DFT results

rock-salt PbSe (Fm-3m, #225); r²SCAN+rVV10; density of states at the Fermi level with spin-orbit coupling 0.00 per eV per atom
monoclinic Cd3O2S (Cc, #9), Cd_S; r²SCAN with HSE06 band edges; (+2/+1) CTL above the VBM 1.09 eV; (+2/+1) CTL below the CBM 0.05 eV; (+1/0) CTL above the VBM 1.13 eV; (+1/0) CTL below the CBM 0.01 eV